Computed values

[HSE06] La2CdThO6 (lanthanum cadmium thorium oxide) (No. 166): formation energy from the elements = -3.12 eV/atom
[r2SCAN] FeGa2 intermetallic (No. 122): formation energy from the elements = 0.02 eV/atom
[vdW-DF2] (C2H3N)2(Br2) (No. 12): formation energy from the elements = -0.02 eV/atom
[r2SCAN+rVV10] Tl2MgThS4 (thallium magnesium thorium sulfide) (No. 15): formation energy from the elements = -1.41 eV/atom
[r2SCAN] Cs3BaAsI2 (No. 187): formation energy from the elements = -1.34 eV/atom
[r2SCAN] Co3NiB4 (cobalt nickel boride) (No. 6): formation energy from the elements = -0.28 eV/atom
[r2SCAN] LuTiO3 (lutetium titanium oxide) (No. 155): formation energy from the elements = -3.41 eV/atom
[r2SCAN] BaSrI3 (Cmc21): formation energy from the elements = -1.81 eV/atom
[PBE] TiPt3 intermetallic (No. 194): formation energy from the elements = -0.85 eV/atom
[PBE] KCrI3 (Pnma): formation energy from the elements = -0.74 eV/atom
[r2SCAN+U] CuMnMoO5 (copper manganese molybdenum oxide) (No. 15): formation energy from the elements = -1.64 eV/atom
[r2SCAN+rVV10] lithium hydrogen selenide (No. 40): formation energy from the elements = -0.73 eV/atom
[r2SCAN+rVV10] LiSr2AuP2 (lithium strontium gold phosphide) (No. 51): formation energy from the elements = -1.09 eV/atom
[PBE] NaMn4As3 (sodium manganese arsenide) (No. 123): formation energy from the elements = -0.17 eV/atom
[PBE] FeS3 (Im-3): formation energy from the elements = -0.20 eV/atom
[r2SCAN+U] LuCrF5 (lutetium chromium fluoride) (No. 83): formation energy from the elements = -3.58 eV/atom